First-principles data

Crystal, Functional, Result
"Fm-3m LiF(100) on Fd-3m Si(111), fit 2", r2SCAN+rVV10, shortest distance across 1.80 Å
tetragonal Pt3Ge(101) deposited on cubic Xe(111), r2SCAN+rVV10, shortest distance across 2.94 Å; interface dipole 0.714 eV
cubic TiN(100) deposited on rhombohedral InF3(01-12), r2SCAN+rVV10, shortest distance across 1.90 Å; interface dipole -2.63 eV
"cubic Al(111) deposited on cubic GaSb(111)A, lattice match 3", r2SCAN+rVV10, shortest distance across 2.53 Å